Calculated properties

Compound & Space group & System & Method & Remark & Result & experimental value \\
\hline
ScBiRu2O6 & R3 & Al substituting for Sc, 1 in 4 & BEEF-vdW & doubtful: the average over energy may be far from the value at the Fermi level itself, and can even change the other way & mean density of states in a window of roughly ±0.4 eV centred on E$_F$ 0.665 states/eV per atom & - \\
Mg$_2$Al$_3$InTe$_8$ & Pm & - & PET-OMAD-S (machine-learned potential) & - & formation energy per atom -0.47 eV/atom & - \\
MgZnS$_2$ & Pmc2$_1$ & - & DFT-PBEsol & - & calculated lowest direct band-gap energy E$_{dir}$ 2.631 eV & - \\
PbC$_4$O$_4$ (lead squarate) & I4$_1$/amd & neutral C vacancy defect (3-fold site), 36-atom simulation cell & r2SCAN+rVV10 & - & calculated maximum gap around the Fermi energy 1.886 eV; calculated highest occupied to lowest unoccupied eigenvalue gap 1.886 eV & - \\
Zr$_2$TiS$_2$Se$_4$ & P3m1 & - & HSE06+D3(BJ) & - & calculated maximum gap around the Fermi energy 0.677 eV; calculated highest occupied to lowest unoccupied eigenvalue gap 0.677 eV & - \\
double perovskite Sr$_2$CuOsO$_6$(100) & - & thickness t = 8.0 Å & DFT-r2SCAN & - & max. atomic spin moment m$_s$ 0.900 Bohr magnetons & - \\
Pt2PdZn4 & I4/mmm & Cd substituting for Zn, 1 in 16 & DFT-r2SCAN & - & mean density of states in a window of roughly ±0.4 eV centred on E$_F$ 0.267 states/eV per atom & - \\
Cs$_2$CaCl$_2$I$_2$ & I4/mmm & Se-on-I substitution, 1/10 substitution & DFT-r2SCAN & - & energy of substitution 2.57 eV & - \\
Ca$_2$BiPO$_6$ & Cmc2$_1$ & - & DFT-r2SCAN & - & density 4.889 g cm⁻³; average distance from each atom to its closest neighbor 1.884 Å; a-axis lattice constant 8.767 Å; cell length b 11.76 Å; c-axis lattice parameter 5.482 Å; average distance d$_{avg}$ from P to the 4 nearest atoms 1.547 Å & - \\
NiTi & I4/mmm & - & DFT-PBEsol & - & formation energy per atom -0.37 eV/atom & NiTi (B2, Pm-3m): formation enthalpy = -0.351 eV/atom (298.15 K, calorimetry) \\
SnNbVS$_6$ & P3m1 & P-on-S substitution (site 5 of 6), 16.7% P-doped & DFT (LDA) & - & mean density of states in a window of roughly ±0.4 eV centred on E$_F$ 0.428 states/eV per atom; electron spin polarization in an energy window around E$_F$ 40.19 %; net spin magnetic moment per cell 1.025 Bohr magnetons; max. atomic spin moment m$_s$ 1.008 Bohr magnetons & - \\
Se$_8$Te$_3$O & C2 & - & rev-vdW-DF2 & - & reflectance at 589 nm 57.52 %; index of refraction at 589 nm 4.537; extinction coefficient k at 589 nm 3.472; index of refraction at 193 nm 1.277; extinction coefficient k at 193 nm 1.248 & - \\
YScSi$_3$Ge$_3$ & C2/m & - & r2SCAN+SOC & - & calculated bandgap energy 0.00 eV & - \\
Ru4NiGe5 & C2/m & - & DFT-HSE06 & - & mean density of states in a window of roughly ±0.4 eV centred on E$_F$ 0.399 states/eV per atom & - \\
CdZn$_7$O$_8$ & Pmm2 & neutral Zn vacancy defect (site 4 of 4), 32-atom simulation cell & DFT-r2SCAN & - & average nearest-neighbor outward relaxation at the defect site 0.216 Å; displacement d$_{max}$ of the most displaced host atom 0.305 Å & - \\
SrAg$_6$Zn$_6$ & C2/m & neutral Zn vacancy defect (site 1 of 2), 26-atom simulation cell & AM05 & - & mean density of states in a window of roughly ±0.4 eV centred on E$_F$ 0.331 states/eV per atom & - \\
SnSSe & C2/c & two-dimensional crystal, 1 monolayer & r2SCAN+D3(BJ) & - & EA 5.18 eV & - \\
Ir$_2$Co(110) & I4/mmm & thickness t = 9.4 Å & DFT-r2SCAN & - & magnetic moment 0.78 μB/atom & - \\
InGa$_4$PN$_3$Sb & Cm & - & WC & doubtful: it includes the strain energy of another functional's geometry & mixing enthalpy with respect to Imm2 InGa$_4$P$_4$Sb and Imm2 InGa$_4$N$_4$Sb 87.28 meV atom⁻¹ & - \\
Sn6SSe5 & C2/m & (010) surface, 18.9 Å film & DFT-r2SCAN & - & average distance from each atom to its closest neighbor 2.832 Å; height difference between the highest and lowest nuclei in the film 16.97 Å; shortest nearest-neighbor distance 2.655 Å & - \\
Hf3GaN & Cmcm & neutral H interstitial, 30-atom cell, from the pure elements & r2SCAN+SOC & doubtful: it includes the strain energy of another functional's geometry & formation enthalpy -0.56 eV & - \\
Pd5BiAs & P4/mmm & neutral Bi-on-As antisite, 28-atom cell, from the pure elements & r2SCAN+SOC & - & formation enthalpy 1.64 eV & - \\
MgCd$_7$O$_8$ & P3m1 & Cu-on-Cd substitution (site 1 of 3), 14.3% Cu-doped & DFT-HSE06 & - & calculated maximum gap around the Fermi energy 1.174 eV; calculated highest occupied to lowest unoccupied eigenvalue gap 1.174 eV; net spin magnetic moment per cell 1 Bohr magnetons; max. atomic spin moment m$_s$ 0.779 Bohr magnetons & - \\
TiNb$_2$Ru$_3$(11$\bar{2}$0) & P$\bar{3}$m1 & thickness t = 4.4 Å & HSE12 & - & calculated bandgap energy 0.00 eV & - \\